According to GGA-PBEsol, CuAgI2 (P-4m2) (remark: doubtful: the cell and its end members may not have kept one structure) has an alloy formation enthalpy from the F-43m parent compounds CuI and AgI of 8.936 meV/atom.